DFT results

## CaPdSiN [P4/nmm, tetragonal]
r²SCAN results
formation energy: -1.07 eV/atom

## K4Br2IClF4 [Amm2, orthorhombic]
PBEsol+D3 results
remark: doubtful: it includes the strain energy of another functional's geometry
formation energy: -1.98 eV/atom

## TaRhAu2 [P4/mmm, tetragonal]
PBEsol results
formation energy: -0.01 eV/atom

## Rb2SrSnS4 [I-42m, tetragonal]
r²SCAN results
formation energy: -1.41 eV/atom

## Cu3Au-type ZrPt3
PBEsol results
formation energy: -1.06 eV/atom
expt.: ZrPt3 (P63/mmc): formation enthalpy -552 kJ/mol, or -1.43 eV/atom (298 K)

## CuSbTe [Pnma, orthorhombic]
PBEsol results
formation energy: 0.00 eV/atom

## TaW2Mo [Immm, orthorhombic]
TM results
formation energy: -0.12 eV/atom

## Nb3VC2Si2 [Pm, monoclinic]
r²SCAN+D3(BJ) results
formation energy: -0.55 eV/atom

## Ga2Al3N5 [R3m, rhombohedral]
r²SCAN results
formation energy: -1.22 eV/atom

## MgHg3TeSe3 [Cm]
r²SCAN results
formation energy: -0.50 eV/atom

## Mg4HgSeTe4 [I-4]
MACE-MPA-0 (machine-learned potential) results
formation energy: -0.82 eV/atom

## InGeTe3 [P-31m, trigonal]
BEEF-vdW results
formation energy: -0.19 eV/atom

## SrMgCuZn [R3m, rhombohedral]
PBEsol results
formation energy: -0.09 eV/atom

## BaSe2S [Cc]
r²SCAN results
remark: doubtful: it relaxed to a cell whose proportions differ from the given one's by over 8%
formation energy: -1.12 eV/atom

## CaAgZnSi2 [I-4m2, tetragonal]
r²SCAN results
formation energy: -0.34 eV/atom

## lanthanum orthoantimonate [I4_1/a, tetragonal]
LDA results
remark: doubtful: it includes the strain energy of another functional's geometry
formation energy: -2.68 eV/atom

## Ti4C2SbAs [P-6m2]
optB88-vdW results
formation energy: -0.85 eV/atom

## MgAu5Al [P4/mmm]
LDA results
remark: doubtful: it includes the strain energy of another functional's geometry
formation energy: -0.37 eV/atom

## In2GaAsP2 [I-4m2, tetragonal]
PBEsol results
formation energy: -0.24 eV/atom

## FrK3Br4 [Cmmm]
r²SCAN+D3(BJ)+SOC results
formation energy: -2.11 eV/atom

## Na2YBiTeSe3 [Pm, monoclinic]
r²SCAN results
formation energy: -1.34 eV/atom

## CaHfIrAl [F-43m, cubic]
HSE06 results
formation energy: -0.54 eV/atom

## InGa5BSb7 [R3m, rhombohedral]
LDA results
formation energy: 0.03 eV/atom

## NbPtGe [P6_3mc, hexagonal]
r²SCAN+rVV10 results
formation energy: -0.49 eV/atom